Crystal; Symmetry; System; Functional; Result; observed
rhombohedral Sb; -; +2.25% biaxial strain parallel to (0001); PW91; calculated band gap Eg 0.00 eV; unstrained Sb (amorphous): band gap 0.1 eV
InAlPSb; Pmm2; -0.75% biaxial strain in the (010) plane; SevenNet-l3i5+D3(BJ) (machine-learned potential); atomic volume 26.8 Å³ per atom; -